At the DFT-PBEsol level, Ru2Si (space group No. 189) (remark: without LO-TO splitting) shows a highest zone-center phonon frequency of 469 cm⁻¹.
At the vdW-DF3-opt2 level, Ba3SeTe2 (space group No. 71) (remark: without LO-TO splitting) shows a highest zone-center phonon frequency of 115 cm⁻¹.
According to PET-OMAD-S (machine-learned potential), Ti2TaNb3 (space group No. 65) (in the Ti2TaMo3 lattice) (remark: without LO-TO splitting) has a highest zone-center phonon frequency of 253 cm⁻¹.
At the DFT-r2SCAN level, Ca4PBr5 (space group C2/m) (remark: without LO-TO splitting) shows a highest zone-center phonon frequency of 283 cm⁻¹.
At the DFT-PBEsol level, L10 VPt ((100) plane strained biaxially by +4.5%) (remark: without LO-TO splitting) shows a highest zone-center phonon frequency of 168 cm⁻¹.
According to DFT-HSE06, Ca2NiPd (space group No. 225) (remark: doubtful: a missing or small moment may come from starting with too little spin, or none; without LO-TO splitting) has a highest zone-center phonon frequency of 217 cm⁻¹.
According to PET-OMat-S (machine-learned potential), Ru2SiGe3 (space group P3m1) (remark: without LO-TO splitting) has a highest zone-center phonon frequency of 288 cm⁻¹.
At the DFT-HSE06 level, TiAlC2 (space group No. 123) (remark: without LO-TO splitting) shows a highest zone-center phonon frequency of 611 cm⁻¹.
At the DFT-PBEsol level, Pt2AuCu5 (space group No. 139) (remark: without LO-TO splitting) shows a highest zone-center phonon frequency of 246 cm⁻¹.
At the DFT-PBEsol level, MoP2 (molybdenum diphosphide) (space group No. 12) ((001) plane strained biaxially by +3%) (remark: without LO-TO splitting) shows a highest zone-center phonon frequency of 435 cm⁻¹.
At the DFT-PBEsol level, Mg2CdSc6Zn3 (space group No. 65) (remark: without LO-TO splitting) shows a highest zone-center phonon frequency of 263 cm⁻¹.
At the PET-MAD-S 1.6+D3(BJ) (machine-learned potential) level, CuZnCl3 (space group No. 36) (remark: without LO-TO splitting) shows a highest zone-center phonon frequency of 315 cm⁻¹.
At the DFT-HSE06 level, L12 TiPt3 (at 12 gigapascals) (remark: without LO-TO splitting) shows a highest zone-center phonon frequency of 194 cm⁻¹.
According to DFT-HSE06, TiRhCu (space group C2/c) (+3% biaxial strain in the (010) plane) (remark: without LO-TO splitting) has a highest zone-center phonon frequency of 265 cm⁻¹.
According to PET-OMAD-S (machine-learned potential), Ti2ZnAl3 (space group No. 194) (remark: without LO-TO splitting) has a highest zone-center phonon frequency of 529 cm⁻¹.
At the Stillinger-Weber (force field) level, Cd2HgZnSe4 (space group No. 38) (remark: without LO-TO splitting) shows a highest zone-center phonon frequency of 302 cm⁻¹.